| Formula | Case | Method | Remark | Surface-normal component of the infrared intensity per cell [km/mol] |
|---|---|---|---|---|
| otherwise uncovered (001) face of silicon in its 2×1 reconstruction | band of the Si-H stretch of SiH bonded to three Si (one mode per cell) at the reacting site before the step H* + H* → H2(g) (at neighbouring atoms of two dimers in one row (Si-H and Ge-H)), cell area 2.4 nm² | r²SCAN+rVV10 | not checked against measurements; this method's intensities are noisy on Si and Ge, and weak ones by twofold or more | 13 |